DFT results

Task: estimate the PBE result for SnNiAg$_2$ (Pm) (+2.25% biaxial strain in the (001) plane).
Answer: D(E) averaged from about 0.2 eV below to about 0.2 eV above E$_F$ 0.414 states/eV per atom

Q: What does PBE give for Co$_3$Ti$_3$SiGe$_2$ (P$\bar{6}$2m) (P-62m order with 67% unlike pairs)?
A: The magnetic moment per atom is 0.09 μB/atom.

Task: estimate the PET-OMat-S (machine-learned potential) result for HfTaSi (P3$_2$12).
Answer: C$_{44}$ 64.39 GPa, Poisson's ratio (Hill) 0.295, longitudinal wave speed c$_L$ in a polycrystal 4.565 km s⁻¹, polycrystalline shear wave velocity 2.462 km s⁻¹ and elastic-constant Debye temperature T$_D$ 313.5 K

Q: What does PBEsol give for wurtzite CdS (P63mc) (-2.4% uniaxial strain along [11-20])?
A: The minimum optical phonon frequency ω$_{min}$ at the Γ point (imaginary modes negative) is 39.20 cm-1.

Task: estimate the SevenNet-0+D3(BJ) (machine-learned potential) result for Al$_2$PAs (R3m) (+1.5% biaxial strain in the (11-20) plane).
Answer: atomic volume 21.8 Å^3/atom

Q: What does PBE give for CoPtFe (Imm2)?
A: The atomic volume is 13.1 Å^3/atom.

Task: estimate the PBEsol result for VTa$_2$N$_3$ (P$\bar{6}$).
Answer: heat of formation -1.26 eV/atom

Task: estimate the LDA result for Ga$_4$Te$_2$SeS (P3m1).
Answer: minimum optical phonon frequency ω$_{min}$ at the Γ point (imaginary modes negative) 11.82 cm-1

Q: What does rigid-ion Morse (force field) give for Mg$_2$Ge$_3$O$_8$ (P6$_3$mc)?
A: The B$_0$ is 168 GPa.

Task: estimate the PBEsol result for HfZr3C4 (P4/mmm) (+1% biaxial strain in the (001) plane).
Answer: atomic volume 12.8 Å^3/atom

Q: What does PBE give for NiPtCoAl (Pmmm) (-1% uniaxial strain along [001])?
A: The magnetic moment per atom is 0.44 μB/atom.

Q: What does LDA give for GaIn$_7$As$_8$ (Pm) (-0.75% biaxial strain in the (001) plane)?
A: The unit-cell edge length a is 7.274 angstrom, the cell parameter along the b axis is 4.201 angstrom, the c-axis lattice parameter is 14.10 angstrom, the density ρ is 5.762 g/cc, the average distance from each atom to its closest neighbor is 2.557 angstrom and the shortest In–neighbor distance in the first coordination shell is 2.582 angstrom.